BaSn3S4 in P21/c was studied in DFT-HSE06, where its computed band gap E_g equals 1.41 eV. Within DFT-r2SCAN, PtZn2Ga in F-43m is found to have a formation enthalpy of -0.27 eV/atom. Within r²SCAN+U, GdYV2O8 in I-4m2 (remark: without scattering by spins) is found to have a κ_ph,a (300 K, r2SCAN+U BTE) of 7.28 W/(m·K), a lattice thermal conductivity along the b axis at 300 K (BTE, r2SCAN+U) of 7.28 W/(m·K), a κ_ph ∥ c (300 K, BTE, r2SCAN with Hubbard U) of 8.76 W/(m·K), a lattice thermal conductivity along the most conductive direction at 300 K (BTE, r2SCAN+U) of 8.76 W/(m·K) and an average lattice thermal conductivity of the isotopically pure crystal at 300 K (BTE, r2SCAN+U) of 7.80 W/(m·K). Mg3IrO6 in R-3 was studied in r²SCAN, with HSE06's ε∞, where its static k value equals 15.2. LaAu3In4 in P4/mmm was studied in r²SCAN+rVV10, for the best-conducting or the mean polarisation, where its first plasmon energy E_p (best-conducting or mean polarisation) equals 11.06 eV. Within DFT-r2SCAN, Sc5As4Te in Immm is found to have an elastic shear modulus of 59 GPa and an elastic modulus (E) of 143 GPa. Measurements on TiNiSn (F-43m) find a thermal conductivity of 9 W/(m K) (half-Heusler, polycrystal, 298 K, approximate, total). Within DFT-r2SCAN, half-Heusler TiNiSn is found to have a BTE-calculated LTC along the a axis at 300 K using r2SCAN of 17.69 W/(m·K), a phonon thermal conductivity along b at 300 K from r²SCAN Boltzmann transport calculations of 17.69 W/(m·K), a lattice thermal conductivity along [001] at 300 K obtained by solving the BTE with r2SCAN force constants of 17.69 W/(m·K), a Λ at κ_cum/κ_L = 0.5 (r2SCAN phonon BTE, 300 K) of 102.9 nm, a direction-averaged phonon thermal conductivity of the isotopically pure crystal at 300 K from the Boltzmann transport equation with r2SCAN of 18.69 W/(m·K) and a four-phonon contribution to the total scattering rate of heat-carrying phonons at 300 K (BTE, r2SCAN) of 3.2 %. Within DFT-HSE06, Ga2SiS in I-42d is found to have a formation enthalpy of -0.32 eV/atom.